Calculated properties

Formula	Case	Method	Remark	Result
free-standing (001) slab of tetragonal (P42/nmc) ZrO₂ with 6 cation layers	Miller indices referred to a 3.6 × 3.6 × 5.2 Å cell, clean surface	HSE06 on r2SCAN+rVV10 geometries	this method missed its lab check; the k-mesh can miss a band edge	ionisation energy (from the bulk band edge, mean of both faces) 8.86 eV
Pca2_1 HfO₂ (111) slab in vacuum (5 cation layers)	polar axis ∥ c, 1 × (O → N at the P+ surface, O → F at the P− surface)/45 Å²	one-shot HSE06 on r2SCAN+rVV10 orbitals and geometries	not checked against measurements; the k-mesh can miss a band edge	ionisation energy (polarization's positive face) 7.19 eV; ionisation energy (polarization's negative face) 7.57 eV; electron affinity (polarization's positive face) 1.73 eV; electron affinity (polarization's negative face) 2.10 eV; calculated band gap (counting any surface states) 5.5 eV